Cd2 Ge1 P4 Sn1 (I-4) by r2SCAN+rVV10 => lattice thermal conductivity along a at 300 K by the Boltzmann equation in r2SCAN 13.74 W/(m K), lattice thermal conductivity along b at 300 K by the Boltzmann equation in r2SCAN 13.74 W/(m K), lattice thermal conductivity along c at 300 K by the Boltzmann equation in r2SCAN 12.38 W/(m K), free path beyond which half of the heat is carried at 300 K by the Boltzmann equation in r2SCAN 317.4 nm, mean lattice thermal conductivity with one isotope of each element at 300 K by the Boltzmann equation in r2SCAN 13.89 W/(m K), share of the heat-carrying phonons' scattering that is by four-phonon collisions at 300 K by the Boltzmann equation in r2SCAN 16.3 %
Bi1 Cu4 P10 (R3m) by DFT-r2SCAN => magnetic moment 0.0 μB/atom
Cd2 Hg2 Te5 Zn1 (C2) by r2SCAN+rVV10 => volume 33 Å³/atom
LaGeBO5 (P31) by DFT-HSE06 => lattice thermal conductivity in its best direction at 300 K by the Boltzmann equation in HSE06 4.86 W/(m K)
O7 Sc2 Si2 (P21/c) by r2SCAN+rVV10 => bulk modulus 163 GPa
Al1 Ca1 O6 Sc1 Si1 (P21/c) by DD-r2SCANH => calculated band gap 8.8 eV
Ca4 Se3 (Pm-3m) by r2SCAN+rVV10 => bulk modulus 45 GPa
B1 F1 Mg2 O3 (Pnma) by DFT-r2SCAN => density 3.09 g/cm³, energy above competing phases 4 meV/atom, cohesive energy 5.82 eV/atom
Pt6 Sc1 Zr1 (P63/mmc) by DFT-r2SCAN => shear modulus 95 GPa, Young's modulus 249 GPa
calcite-type AlBO3 by DFT-r2SCAN => electronic permittivity by r2SCAN 3.04
Fe1 Ga2 Mn1(100) surface (P4/mmm) by DFT-r2SCAN => surface energy 1.5 J/m2
Ag2 Ge1 Hg1 S3 Se1(001) surface (Cm) by DFT-r2SCAN (remark: may be polar) => surface energy 0.9 J/m2
Ba1 In2 S2 Te2 (Cccm) by Boltzmann equation in r2SCAN => share of the lattice thermal conductivity that is tunnelling between modes at 300 K by the Boltzmann equation in r2SCAN 8.15 %, ratio of the best direction's lattice thermal conductivity to the worst's at 300 K by the Boltzmann equation in r2SCAN 2.53, lattice thermal conductivity in its worst direction at 300 K by the Boltzmann equation in r2SCAN 0.73 W/(m K), mean width of the phonons, as a share of their frequency, at 300 K by the Boltzmann equation in r2SCAN 3.10 %, mean lattice thermal conductivity at 300 K by the Boltzmann equation in r2SCAN 1.14 W/(m K)
Ga2 N4 Sr3 (Pnna) by DFT-r2SCAN => density 5.24 g/cm³, energy above competing phases -9 meV/atom, cohesive energy 4.15 eV/atom [measured: density = 5.204 g/cm³ (orthorhombic, X-ray density)]
Al1 H3 Ti3 (Pm-3n) by DFT-r2SCAN => density 3.88 g/cm³, energy above competing phases 37 meV/atom, cohesive energy 3.98 eV/atom, states at Fermi level 0.54 per eV per atom
As3 Sr2 Zn2(40-3) surface (C2/m) by DFT-r2SCAN => surface energy 0.7 J/m2